monoclinic Cu3MgFe2O8 in C2/m, #12 was studied in r²SCAN+U, where its maximum atomic magnetic moment μ_max equals 3.70 μ_B, its μ0M equals 0.41 T, its spin polarization ratio at the Fermi energy (absolute value) equals 100 % and its lowest energy among non-FM spin configurations, referenced to FM equals -193 meV per magnetic atom. Within optB86b-vdW, SnO in Cmce is found to have an elongation of the equilibrium morphology of 1.03, an ECS flatness of 1.55, a Wulff area ratio A_{hkl}/A_total for the dominant form of 38 %, an average surface energy γ_avg of the Wulff particle of 0.29 J/m^2, a formation energy ΔEf for a 5 nm crystallite of -1.247 eV/atom and a degree of sphericity of the equilibrium crystal habit of 0.87. monoclinic C3AsN3F8 (20-1) in C2/c, #15 was studied in r²SCAN+rVV10, where its surface energy γ equals 0.1 J/m^2. In experiments on TaB2 (P6/mmm), the formation enthalpy is -209.3 kJ/mol (hexagonal). Within LDA, hexagonal TaB2 is found to have a formation energy from the elements of -0.7 eV/atom. Be16Si16As31P in C2 was studied in r²SCANh, where its net magnetic moment μ equals 0.0 μB per atom. Within r²SCAN, against HSE06's band edges, a nickel interstitial defect (Ni(i)) in monoclinic ordered CuAlSe1.5S0.5 in C2, #5 is found to have a depth of the donor charge transition level from the CBM of 1.68 eV and a min(ET − EV, EC − ET) for the deepest defect level of 0.78 eV. monoclinic Na7Sr8Mn8SnH48 in Cm, #8 was studied in r²SCAN, where its formation energy from the elements equals -0.3 eV/atom. triclinic La36W5TeO72 in P-1, #2 was studied in r²SCAN, where its net magnetic moment μ equals 0.0 μB per atom. hexagonal SrCo2Al9 (11-20) in P6/mmm, #191 (no spin) was studied in r²SCAN, where its work function Φ equals 4.1 eV. monoclinic Ca2Pt3O8 in C2/m, #12 was studied in r²SCAN, where its rigidity modulus equals 44 GPa and its elastic modulus equals 120 GPa. Within r²SCAN+rVV10, chalcopyrite MgSnAs2 is found to have a formation energy from the elements of -0.4 eV/atom. Within r²SCAN, the (111) surface of Heusler Co2TiAl in Fm-3m is found to have a surface energy γ of 2.9 J/m^2. orthorhombic TbCuZn2 in Cmcm, #63 was studied in r²SCAN, where its formation energy from the elements equals -0.4 eV/atom. monoclinic Y2Mo4O15 in P21/c, #14 was studied in r²SCAN, where its incompressibility equals 47 GPa. Within r²SCAN, the (100) surface of Zn8Ge4Si4BiP15 in P1 (remark: may be polar) is found to have a surface energy γ of 1.0 J/m^2. orthorhombic BiTaO4 was studied in r²SCAN0, where its net magnetic moment μ equals 0.0 μB per atom.